DFT results

crystal & space group & case & theory & remark & result \\
\hline
Gd9ZnGa2 & Cmmm & - & hybrid DFT (HSE06) & - & theoretical electronic band gap 0.00 eV \\
CsKTeSe & #156 & - & mTASK & doubtful & reciprocal of the direction-averaged inverse hole effective mass 2.960 mₑ \\
Cd5S2SeTe2 & #166 & - & DFT (r2SCAN) & - & N(E) within ~0.2 eV of E_F 0.172 states/eV per atom \\
rubidium cobalt fluoride (Rb2CoF6) & #225 & in the Cs2CoF6 lattice & hybrid DFT (HSE06) & - & theoretical electronic band gap 2.38 eV \\
silver vanadium oxide (AgVO3) & #12 & - & HSE06+BSE & - & binding energy of the lowest zero-momentum exciton 0.860 eV; E_X (lowest bright state) 2.510 eV \\
intermetallic CoPt5 & #65 & - & EAM (force field) & - & bulk modulus 287 GPa \\
intermetallic Ti3RuZn2 & #123 & under uniaxial strain of +3% in the [001] direction, other dimensions fixed & MACE-MPA-0 (machine-learned potential) & - & energy relative to the unstrained structure 6.768 meV per atom; uniaxial tensile stress (negative in compression) 4.527 GPa \\
Zr4Ir4Si3Ge & #6 & -3% axial strain in the [100] direction & DFT (PBEsol) & - & average volume per atom 15.7 Å3/atom \\
molybdenum boride (MoB4) & #71 & - & HISS & - & theoretical electronic band gap 0.00 eV \\
C24H18NPS & #2 & - & DFT (LDA) & - & theoretical direct band gap 2.714 eV \\
lanthanum silver gold oxide (La2AgAuO4) & #2 & +1% axial strain in the [010] direction & DFT (r2SCAN) & - & average volume per atom 18.3 Å3/atom \\
Ga7P2As4Sb & #160 & - & HSE12s & - & average volume per atom 22.9 Å3/atom \\